{"formula": "Ta₂O₅", "sg": "Pbam", "case": "neutral vacancy on the O sublattice (site 3 of 3), 28-atom simulation cell, O-rich chemical potentials", "xc": "DFT-LDA", "remark": "doubtful: it includes the strain energy of another functional's geometry", "E_f [eV]": 6.8}